{"compound": "clean Cu(111) surface", "system": "surface Cu atom (bonded to 9 Cu, and to Mo of the adsorbate; 0.1 Å below the adsorbate-free surface's top heavy atom; one of 2 alike) beside the adsorbed product of the step MoCl3* → MoCl2* + Cl* (earlier: MoCl5 dissociates at its bond to Cl, then the fragment gives Cl to the face), surface concentration Γ = 1.14 nm⁻²", "method": "r²SCAN on r²SCAN+rVV10 geometries", "remark": "the product may have lower forms", "Bader atomic charge q(Cu) in the electronic ground state [e]": -0.13, "atoms-in-molecules (AIM) charge on Cu with the core vacancy present and its charge counted [e]": 0.36, "CLS_max − CLS_min for Cu 2p3/2 over like atoms (initial state) [eV]": 0.09}
{"compound": "amorphous oxide with a metal composition of In:Ga:Zn = 1:1:2", "system": "O atom (bonded to 1 Ga and 3 Zn; 3.40 Å from the defect) at an O vacancy holding one H (charge +1; as H on metal; the missing O was bonded to 1 In and 2 Zn; nearest metals Zn at 1.8 Å, Zn at 1.9 Å, In at 2.8 Å, Zn at 2.8 Å and Zn at 3.3 Å)", "method": "DFT-r2SCAN", "remark": "such values missed their lab check; a learned potential made the glass; the sign means little, as η is near 1", "C_Q(¹⁷O) [MHz]": 2.92, "quadrupolar asymmetry parameter ηQ": 0.98}
{"compound": "subsurface S interstitial in Al(111)", "system": "S coverage of 2.0 atoms/nm², most favorable site at most 2.15 Å beneath the surface", "method": "rev-vdW-DF2", "remark": "a host atom moved far off its site", "Δz of S from the topmost clean-surface atoms (positive outward) [Å]": -1.10, "distance from the sulfur atom to its nearest aluminum neighbor [Å]": 2.34, "Bader charge on S [e]": -1.85}
{"compound": "isolated neutral Al–Te atom pair", "system": "collision: head-on, energy: CM frame, electronic state: lowest found", "method": "scalar-relativistic MP2", "remark": "not checked against measurements", "classical turning point at 3000 eV [Å]": 0.3667}